Crystal & Symmetry & Functional & Calculated absorption onset relative to the band gap [eV] & E_onset (direct absorption, α = 10/μm) [eV] & Direct absorption coefficient at 589 nm [per μm] & Ideal solar cell efficiency η (thickness L = 0.5 μm, direct absorption) [%] \\
\hline
Ag2CdGeTe4 & I-4 & r2SCAN+rVV10 shifted to the HSE06 gap & 0.07 & 1.62 & 28 & 25.2 \\